Computed values

compound  symmetry  theory  mean Bader basin volume (Mg) [Å³]  mean Bader basin volume (Hf) [Å³]  mean Bader basin volume (Zn) [Å³]
MgHfZn17  R3m, rhombohedral  r²SCAN  7.1  17.0  15.2